Computed values

## WRh2 [I41/amd], (001) surface, 22.9 Å film
HSE results
remark: doubtful: it includes the strain energy of another functional's geometry
surface energy per unit area: 3.5 J/m2